Computed values

r2SCAN gives ScInN$_{2}$ in R$\bar{3}$m (under 10 GPa pressure) a mean atomic volume of 11.5 Å³/atom.